Calculated properties

O-covered Ir(111) (0.25 ML, fcc sites, 2×2), Br atom (bonded to Ti, and to Ir of the surface; one of 3 alike) of intact adsorbed TiBr4, coverage 0.98 per nm² by r2SCAN+rVV10 (remark: at best metastable, as a reacted form is lower; a bond of the surface opens) -> r(Br-Ti) 2.60 Å, bond length between adsorbate Br and surface Ir 2.55 Å, vertical distance above the highest heavy atom of the adsorbate-free surface 1.3 Å